Calculated properties

crystal; space group; case; theory; result; expt.
Be2LuN2Cl; P-6m2, no. 187; -; PBE; "direction-averaged optical dielectric constant 6.163; mean long-wavelength refractive index 2.482"; -
CdIn2Se4; I-4, no. 82; lattice fixed to that of ZnIn2Se4; PBEsol; effective mass of electrons 0.08 m₀; unstrained CdIn2Se4 (phase not stated): electron mass = 0.15 m_e